Calculated properties

Compound; Space group; Theory; Density of states effective mass for electrons [m_e]; Effective density of states for electrons at T = 300 K [cm^-3]; Spacing of the two lowest CBs [eV]; Hole effective mass m_h* [m_e]; m_h* (DOS) [m_e]; Valence band effective density of states N_v at 300 K [cm^-3]
MgAu2F12; C2/c; r2SCAN; 10; 8.5e+20; 0.00; 7.4; 14; 1.3e+21